{"compound": "pristine AlN (10-10) facet", "system": "surface Al atom (bonded to 3 N, and to Ru of the adsorbate; 0.2 Å below the adsorbate-free surface's top heavy atom; one of 2 alike) beside adsorbed RuCp2 (with a ligand detached from its metal), surface coverage 1.08 nm⁻²", "method": "r²SCAN+rVV10", "remark": "partly dissociated, with a bond stretched by over 18%", "distance from Al to its nearest bonded N neighbour [Å]": 1.81, "length of the longest aluminum–nitrogen bond [Å]": 1.84, "d(Al–Ru_ads) [Å]": 2.66}